| Formula | Method | Density [g/cm³] | Mean nearest-neighbour distance [Å] | Unit cell dimension a [Å] | Mean distance d_avg of the 8 nearest atoms from the Au site [Å] | expt. |
|---|---|---|---|---|---|---|
| body-centered cubic Au | PBE | 17.87 | 2.875 | 3.320 | 2.875 | Au (fc cubic, Fm-3m): density = 19.3 g/cm³ (293 K) |